Computed values

Crystal; System; Method; Remark; E − E(AbBcBbA BcCaCcB) [meV per unit cell]; Interlayer gap Δz between the interfacial atomic planes [Å]
a bilayer of WSiGeN4 (N-Si-N-W-N-Ge-N from the bottom) on WSiGeN4 (N-Ge-N-W-N-Si-N from the bottom) midway between AbBcBbA BcCaCcB and AbBcBbA CaAbAaC stacking; sites lettered from the bottom, anions in capitals; rev-vdW-DF2; not checked against measurements; 13.34; 3.084